amorphous organosilicate dielectric (SiCOH) averaging 0.67 methyl groups per silicon atom (simulated as Si27C18O45H54), reaction Si-CH3 + HCl → Si-Cl + CH4 of one molecule with one Si-CH3 bond, at one 1.85 Å bond picked for a low product, with the attacked Si bonded to 3 O and 1 C, and the leaving C to 3 H and 1 Si at angles of 111°, 111° and 111° to the bond by r2SCAN+rVV10 (remark: this method missed its lab check on reaction energies; the glass is a bond-switching model) → free energy of reaction (each gas at 1 bar, with the by-product removed to the gas, 25 °C) -1.04 eV, free energy of reaction (each gas at 1 bar, with the by-product removed to the gas, 400 °C) -1.00 eV, free energy of reaction (each gas at 1 bar, with the by-product removed to the gas, 900 °C) -0.92 eV
amorphous organosilica (SiCOH) with a quarter of its siloxane linkages replaced by Si-CH2-Si (represented by Si32C16O48H32), reaction Si-O + NH3 → Si-NH2 + H-O of one molecule with one Si-O bond, at one 1.62 Å bond picked as typical, with the attacked Si bonded to 4 O, and the leaving O to 2 Si at an angle of 144° to the bond by r2SCAN+rVV10 (remark: this method missed its lab check on reaction energies; the glass is a bond-switching model) → free energy of reaction (each gas at 1 bar, 25 °C) 1.67 eV, free energy of reaction (each gas at 1 bar, 400 °C) 2.27 eV, free energy of reaction (each gas at 1 bar, 900 °C) 3.02 eV
a-SiCN:H (39 at.% H, Si36N22C28H54), reaction Si-N + CH3OH → Si-OCH3 + H-N of one molecule with one Si-N bond, at one 1.79 Å bond picked for a low product, with the attacked Si bonded to 4 N, and the leaving N to 3 Si at angles of 112° and 127° to the bond by r2SCAN+rVV10 (remark: this method missed its lab check on reaction energies; the glass is a bond-switching model) → free energy of reaction (each gas at 1 bar, 25 °C) -1.31 eV, free energy of reaction (each gas at 1 bar, 400 °C) -0.65 eV, free energy of reaction (each gas at 1 bar, 900 °C) 0.19 eV
hydrogenated a-SiC containing 42 atom % H (Si40C44H60 supercell), reaction Si-Si + H2O → Si-OH + H-Si of one molecule with one Si-Si bond, at one 2.31 Å bond picked as typical, with the attacked Si bonded to 1 H, 2 C and 1 Si, and the leaving Si to 2 C and 2 Si at angles of 103°, 113° and 114° to the bond by r2SCAN+rVV10 (remark: this method missed its lab check on reaction energies; the glass is a bond-switching model) → free energy of reaction (each gas at 1 bar, 25 °C) 0.80 eV, free energy of reaction (each gas at 1 bar, 400 °C) 1.41 eV, free energy of reaction (each gas at 1 bar, 900 °C) 2.18 eV